Calculated properties

Compound, Space group, System, Theory, Result
HfTaSe4, -, "free-standing 2D crystal, +1.5% biaxial strain in its plane", PET-OMat-S (machine-learned potential), strain energy per atom 4.295 meV atom⁻¹; mean in-plane 2D stress (positive = tensile) 1.169 N/m
Cd4SSeTe2, P3m1, -2% uniaxial strain along [0001], Stillinger-Weber (force field), strain energy per atom 2.838 meV atom⁻¹; uniaxial stress (tension positive) -1.504 GPa
ordered Sn0.5GeSi1.5N4, #6, +1.2% biaxial strain in the (010) plane, DFT (PBE), strain energy per atom 3.984 meV atom⁻¹; average in-plane stress (tensile positive) 4.326 GPa
Sn2SeTe, P4/mmm, +1.5% biaxial strain in the (100) plane, r²SCAN+rVV10, strain energy per atom 3.912 meV atom⁻¹; average in-plane stress (tensile positive) 1.429 GPa
zinc-blende GaN, -, +1.2% biaxial strain in the (110) plane, GFN1-xTB (tight binding), strain energy per atom 2.292 meV atom⁻¹; average in-plane stress (tensile positive) 2.320 GPa
H2MnO2, -, "sheet, +1% biaxial strain in its plane", MACE-MPA-0 (machine-learned potential), strain energy per atom 1.098 meV atom⁻¹; mean in-plane 2D stress (positive = tensile) 0.868 N/m
anatase TiO2, #141, +1.5% biaxial strain in the (001) plane, CHGNet 0.3.0 (machine-learned potential), strain energy per atom 3.770 meV atom⁻¹; average in-plane stress (tensile positive) 3.401 GPa
ordered Mg0.5Cd0.5SnO3, #146, +2% biaxial strain in the (0001) plane, SevenNet-l3i5 (machine-learned potential), strain energy per atom 9.519 meV atom⁻¹; average in-plane stress (tensile positive) 5.927 GPa
MnFePtNi, #25, +1% biaxial strain in the (010) plane, PET-OMat-S (machine-learned potential), strain energy per atom 1.069 meV atom⁻¹; average in-plane stress (tensile positive) 1.357 GPa
Al2PAs, P3m1, +1% uniaxial strain along [11-20], DFT (LDA), strain energy per atom 0.773 meV atom⁻¹; uniaxial stress (tension positive) 1.163 GPa
Pb7S6Se, #12, "+2% uniaxial strain along [001], other dimensions held", CHGNet 0.3.0 (machine-learned potential), strain energy per atom 1.470 meV atom⁻¹; uniaxial stress (tension positive) 0.858 GPa
LaYAl2O6, #121, -1.5% uniaxial strain along [001], DFT (PBEsol), strain energy per atom 2.336 meV atom⁻¹; uniaxial stress (tension positive) -4.775 GPa